{"compound": "tetragonal CsRbN₃I", "space_group": "P42₁2", "method": "TPSSh", "energy of mixing from Rb2N3I and Cs2N3I in the P4/mbm structure [meV/atom]": 4.330}